DFT results

Formula  Case  Functional  Result
the second transition state in the aqueous cleavage of the Si-As bond of SiF3-AsH2 (a cluster model of arsenic-doped silicon) by HF  3 further explicit waters, etchant at 1 mol/L, associative path; at this point: Si-O forms  ωB97M-V/SMD//B3LYP-D4  Si–As(leaving group) Wiberg bond index 0.84; q_IAO(central Si) 1.76 e; IAO atomic charge on the departing As atom -0.16 e; Wiberg index for the partially formed Si-O bond 0.09
intermediate in the aqueous cleavage of the Si-As bond of SiH2(OH)-AsH2 (a cluster model of arsenic-doped silicon) by HF2⁻ with NH4⁺  3 further explicit waters, etchant at 1 mol/L, its parts already together, associative path; at this point: adduct  ωB97M-V/SMD//B3LYP-D4  Si–As(leaving group) Wiberg bond index 0.72; q_IAO(central Si) 1.12 e; IAO atomic charge on the departing As atom -0.32 e; Wiberg bond order (WBO) of the new silicon–fluorine bond 0.38
first intermediate in the aqueous oxidation of the Si-As bond of SiH2(OH)-AsH2 (a cluster model of arsenic-doped silicon) by H2O2 with HCl  3 further explicit waters, etchant at 1 mol/L, its parts already together, multistep oxidation; at this point: adduct  ωB97M-V/SMD//B3LYP-D4  Si–As(leaving group) Wiberg bond index 0.97; q_IAO(central Si) 0.89 e; IAO atomic charge on the departing As atom -0.07 e